- pair of neutral Mn and Xe atoms in vacuum, putative electronic ground state: scalar-relativistic r2SCAN highest occupied molecular orbital energy at a separation of 0.7 Å -5.11 eV, highest occupied molecular orbital energy at a separation of 0.8 Å -4.46 eV, highest occupied molecular orbital energy at a separation of 0.9 Å -4.64 eV, highest occupied molecular orbital energy at a separation of 1 Å -5.32 eV, highest occupied molecular orbital energy at a separation of 1.1 Å -4.57 eV, highest occupied molecular orbital energy at a separation of 1.2 Å -4.56 eV
- CN* dissociation to C* and N* on the Al/Ir termination of IrAl(110): RPBE//rev-vdW-DF2 (remark: not checked against measurements) surface reaction energy ΔE, each adsorbate in its own cell 1.66 eV
- Al₃Ni₅ [Cmmm, #65], missing Ni atom, mmm site, 2 equivalent positions per conventional cell, b axis longer than a: r2SCAN + dilute-defect thermodynamics with r2SCAN vibrations (remark: this method missed its lab check on diffusion in compounds) base-10 logarithm of the equilibrium number of defects per lattice site at 400 °C in the stoichiometric compound -10.9, log10 of the equilibrium defect site fraction (per lattice site) at 400 °C, 0.2 at.% Al excess -10.5, log10 of the equilibrium defect site fraction (per lattice site) at 400 °C, 0.2 at.% Ni excess -11.4
- H₃PO₄-aided reaction of SiH(OH)₂-NHSiH₃ (SiN cluster model) with liquid water to break the Si-N bond, 3 extra explicit H2O, [etchant] = 1 M, associative pathway: PBE0-D3(BJ)/SMD//B3LYP-D4 (remark: this method missed its lab check; in ωB97M-V/SMD it lies below a neighboring minimum, so is no barrier from that side) G_rel of the 2nd TS (H transfer, 25 °C, reference: reactants at infinite separation) 11.9 kJ/mol
- the gas-phase insertion RhCl(CO)2 + SiF2 → Rh(SiClF2)(CO)2: transition-state theory with Eckart tunneling on r2SCAN-D4//ωB97X-D3(BJ) (remark: the same calculation in ωB97M-V missed its lab check on rates; in ωB97M-V at 300 °C it's limited by collisions, so only an upper bound; overstated, as the saddle lies below the reactants; may be far slower at low pressure) log10 k_HPL at 100 °C (k in cm³/molecule/s) -9.5, log10 k_HPL at 200 °C (k in cm³/molecule/s) -9.5, log10 k_HPL at 300 °C (k in cm³/molecule/s) -9.4, log10 k_HPL at 400 °C (k in cm³/molecule/s) -9.4
- gaseous Zr(NH2)3⁻, singlet, anion of: triamidozirconium: r2SCAN-D4//ωB97X-D3(BJ) S–T gap E_triplet − E_singlet (without ZPVE) 0.36 eV
- one Ca atom on a free-standing 1H-MoS₂ sheet with an isolated Mo vacancy: HSE06+rVV10 on r2SCAN+rVV10 geometries (remark: not checked against measurements; a trap on the path costs more to leave; assumes that the spin changes freely; leaving the opening costs more) permeation barrier across the sheet, referenced to the landing site 0.29 eV
- F at the coincidence interface of Ir(111) with β-Si3N4(0001), one solute atom per 1.60 nm², matched at 25:3 surface cells, rotated by 30°, Si3N4 strained by 3.2% and 3.2%: RPBE (remark: not checked against measurements; an idealized interface, with no sites tried inside the Si3N4) solute binding energy at the most stable site relative to a substitutional site in bulk Ir, negative if bound -3.91 eV
- monoclinic HfO₂, Co interstitial defect, charge +2, spin 1/2, about Ci symmetry, nucleus: O with 4 Hf at 2.16 to 2.27 Å, 2.61 Å from the atom with the most spin, mean of 2 alike: HSE06 oxygen-17 hyperfine interaction tensor eigenvalue closest to zero -11.6 MHz, oxygen-17 hyperfine interaction tensor eigenvalue with the middle absolute value -11.7 MHz, largest-magnitude principal value of the ¹⁷O hyperfine tensor -24.4 MHz, core-polarization contribution to the ¹⁷O isotropic hyperfine coupling constant 3.01 MHz
- α-cristobalite SiO2(101) with 4.9 single silanols per nm², C atom (in C12H34N4Zr; bonded to 3 H and N; C-N 1.46 Å; one of 3 alike) of reacted Zr(NEtMe)4 (turned into C12H34N4Zr (with H2 from the slab, on O)), coverage 0.61 per nm²: HSE06 ΔSCF on r2SCAN+rVV10 geometries (remark: not checked against measurements; other products may be lower) shift in carbon 1s binding energy from that of carbon bonded to 3 H and N in gaseous tetrakis(ethylmethylamino)zirconium 0.36 eV
- tin-doped InP (F-43m) with a dopant concentration of 6.1×10²⁰ atoms/cm³ (3.12% of the indium replaced), regular array of uncharged dopant atoms, r2SCAN+rVV10-optimized cell of the undoped host, spin-orbit effects omitted: r²SCAN (remark: not checked against measurements) change in energy on doping of the lowest level arising from the conduction band edge splitting -0.116 eV, Bloch spectral weight of the lowest-lying level of the split CB edge 91 %, ΔE of the second-lowest split CBM level (doped minus undoped) 0.454 eV, spectral weight of the second-lowest CBM-derived level 8 %
- OH⁻-mediated Si–O bond scission in the SiO₂ model cluster SiF₃-OSi(OH)₂F in water, 3 extra explicit H2O, [etchant] = 1 M, associative pathway: PBE0-D3(BJ)/SMD//B3LYP-D4 (remark: this method missed its lab check) complexation free energy at 25 °C (reactant complex minus separated reactants) -35.3 kJ/mol, free-energy difference at 25 °C (first intermediate, an adduct, minus separated reactants) -35.9 kJ/mol, relative Gibbs energy of TS2 (2 H transfers, 25 °C, separated reactants = 0) -40.1 kJ/mol, Gibbs free energy of the second intermediate (adduct) relative to the separated reactants at 25 °C -91.1 kJ/mol, free energy of the Si–O bond-forming transition state TS3 relative to the isolated reactants at 25 °C -48.1 kJ/mol, ΔG(INT3, adduct) vs. separated reactants at 25 °C -57.2 kJ/mol
- alpha-Al₂O₃ [R3̄c, #167], Au interstitial defect, spin magnetic moments of 0 and 1 μB in charge states +1 and 0, respectively, metastable in charge state +1: DD-r2SCAN (remark: one charge is never the lowest (negative U); such barriers missed their lab check, and real ones can be far lower) Marcus activation energy for electron capture by the defect in charge state +1 0.57 eV
- gas-phase reaction CH3C(O)OH + cyclo[CH2SiH2CH2SiH2] → CH3SiH2CH2SiH2OC(CH3)O, second reactant: a molecular model of a carbosilane ring of two Si; surface modeled: a low-k organosilicate: PW6B95-D3(BJ)//ωB97X-D3(BJ) (remark: not checked against measurements) ΔH‡(298 K) relative to separated reactants on the singlet surface 95.3 kJ/mol
- Cu [Fm3̄m, #225], titanium impurity atoms dissolved: r²SCAN (remark: this method missed its lab check on differences between solutes) equilibrium Ea for diffusion via vacancies, from the ground-state site 1.85 eV
- an extra Ga atom in amorphous silicon oxycarbide with 9% C and no H, charge 0, mean over cells' lowest sites: r²SCAN (remark: not checked against measurements; the glass is a bond-switching model) insertion energy relative to bulk Ga 1.51 eV, solution energy referenced to the isolated Ga atom -1.33 eV
- TiN(001)/a-HfO₂/TiN(001) stack with 5.2 extra O atoms per nm², N atom (bonded to 5 Ti at 2.05 to 2.17 Å; 3.5 Å from the defect's centre; in the electrode's outer plane) at Al on Hf's site (3.1 Å into the amorphous HfO2 from the electrode's outer plane) in a stack: PBEsol ΔSCF on r2SCAN geometries (remark: atoms' shifts narrowly missed their lab check; one small model of the interface; the stack has a lower, rebuilt form; includes a wider rearrangement of the stack) defect-induced shift in the N 1s binding energy of the same atom -0.17 eV, initial-state N 1s binding energy shift relative to the same atom in the defect-free structure -0.22 eV, final-state (screening) contribution to the N 1s binding energy shift relative to the same atom in the defect-free structure 0.05 eV
- gas-phase protolysis NiCp2 + HCOOH → Ni(HCOO)Cp + CpH: PW6B95-D3(BJ)//ωB97X-D3(BJ) (remark: the same calculation in ωB97M-V missed its lab check on transition metals' reaction enthalpies) enthalpy change from reactants to products at 298 K 35.9 kJ/mol
- the reaction Al(CH2CHCH2)(N(CH3)2)* → Al(CH2CHCH2)* + N(CH3)2* on Al/Ni-terminated NiAl(110): harmonic transition-state theory on optB88-vdW//rev-vdW-DF2 (remark: the same calculation in rev-vdW-DF2 missed its lab check on barriers; the saddle has no imaginary mode on a rigid slab) log10 kf(200 °C) in s⁻¹ 3.4, log10 kf(300 °C) in s⁻¹ 5.2, log10 kf(400 °C) in s⁻¹ 6.5, log10 of the reverse reaction rate per site in s⁻¹ at unit coverages and 300 °C 11.7
- pair of neutral N and Cu atoms in vacuum, classical trajectories on the repulsive branch of the lowest potential curve found, at the stated c.m. energy: scalar-relativistic r2SCAN (remark: not checked against measurements) momentum transfer cross-section σmt at a collision energy of 100 eV 2.01 Å², momentum transfer cross-section σmt at a collision energy of 300 eV 1.14 Å², momentum transfer cross-section σmt at a collision energy of 1000 eV 0.567 Å², momentum transfer cross-section σmt at a collision energy of 3000 eV 0.243 Å²
- wurtzite Al₀.₇₅Sc₀.₂₅N with substitutional Be on 18.8% of cations, charge-compensated by N vacancies on 6.25% of the N sublattice, zero stress, single Al₂₇Sc₁₂Be₉N₄₅ SQS, monodomain state: GGA-PBEsol (remark: not checked against measurements) e33 2.71 C/m2, e31 -0.64 C/m2, e15 -0.11 C/m2, e31,f -2.66 C/m2
- dipolar dissociation (DD) channel e⁻ + SiH(OH)₂ → [OH]⁻ + [SiH(OH)]⁺ + e⁻ (gas phase): PBE0-D3(BJ)//ωB97X-D3(BJ) (remark: not checked against measurements) thermodynamic threshold energy at 0 K 11.00 eV
- gaseous TiF3Cl, name: chlorotrifluorotitanium: CCSD(T)//ωB97X-D3(BJ) (remark: not checked against measurements) adiabatic ionisation energy 12.10 eV, vertical first electron affinity 1.20 eV, adiabatic EA 2.05 eV
- CH₃ adlayer on Si-terminated CoSi₂(111), cell cross-section 1.12 nm^2: optB88-vdW//rev-vdW-DF2 (remark: not checked against measurements; the surface itself rearranges; lies above a mixture of thinner and denser layers in rev-vdW-DF2; the thin slab's top layer has slid) mean energy of adsorption per adsorbed species at 5.4 nm⁻² (more negative = stronger binding, zero = unbound) -2.35 eV
- amorphous InGaZnO4 of low density (5.53 g/cm³), O atom (bonded to 1 In, 1 Ga and 1 Zn; 3.04 Å from the defect) at an O vacancy holding two H (charge +2; as one H on metal and a hydroxyl; the missing O was bonded to 2 In and 1 Zn; nearest metals In at 2.1 Å, In at 2.1 Å, Zn at 2.6 Å, Zn at 3.6 Å and Zn at 3.6 Å): r²SCAN (remark: not checked against measurements; a learned potential made the glass; without the cell's charged background, about 0.2 eV higher per unit of positive charge; with the core hole its sign may differ) O 1s XPS binding energy shift (initial-state approximation) referenced to the mean of all O sites in the defect-free film 0.62 eV, initial-state contribution to the O 1s binding energy shift, referenced to the same atom with no defect present 0.22 eV
- gaseous VO(OMe), name: methoxooxovanadium: ωB97X-D3(BJ) vibrational zero-point energy 1.202 eV, harmonic frequency of the softest vibrational mode 36 cm-1, highest harmonic frequency ω_max 3079 cm-1
- CaTiO₃ (perovskite, 8 f.u. cell, 6 Y in place of Ca, 6 Al in place of Ti), one quasi-random cell, stress-free, space group Pm: HSE06 on r2SCAN+rVV10 geometries (remark: not checked against measurements) theoretical Eg 4.72 eV
- gas-phase reaction Cu(hfac)(thf) → Cu(hfac) + THF, hfac: hexafluoroacetylacetonato, thf: tetrahydrofuran: PBE0-D3(BJ) d(Cu-O) to the leaving ligand in the reactant 1.915 Å, sum of Wiberg-Mayer bond orders to the leaving ligand 0.24, relaxed force constant of the dissociating bond 132 N/m, QTAIM charge of the leaving ligand in the reactant 0.09 e, electronic bond dissociation energy without fragment relaxation 132 kJ/mol
- gaseous TiCl(NMe2)2, name: chlorobis(dimethylamido)titanium: ωB97M-V//ωB97X-D3(BJ) (remark: not checked against measurements) vertical IE 6.86 eV, adiabatic ionisation energy 6.67 eV
- gas-phase reaction Ge(NEt2)4 + NH3 → Ge(NH2)(NEt2)3 + HNEt2: r2SCAN-D4//PBE0-D3(BJ) (remark: not checked against measurements) reaction enthalpy change, ΔH_rxn (298 K) -4.8 kJ/mol
- clean ruthenium (0001) surface, inhibitor layer of (diethylamino)trimethylsilane (bound by SiMe3(NEt2) → SiC7H18N* + ½ H2), simulation cell cross-section 1.57 nm²: optB88-vdW//r2SCAN+rVV10 (remark: r2SCAN+rVV10 missed its lab check on layers' densities and losses) incremental reaction energy per molecule from 1.3 to 1.9 molecules per nm² -1.03 eV
- GeO2 on Ge(001) (model 2), Ge atom (bonded to 4 O at 1.73 to 1.75 Å; 1.6 Å into the amorphous GeO2 from the interface) in a stack: PBEsol ΔSCF on HSE06 geometries (remark: atoms' shifts narrowly missed their lab check; one small model of the interface; includes this model's interface dipole) Ge 2p binding energy shift relative to the average inside the Ge layer 1.74 eV, Ge 2p XPS shift (initial-state part, referenced to the average peak position inside the Ge) 0.16 eV, final-state contribution to the Ge 2p core-level shift relative to the mean line inside the germanium 1.58 eV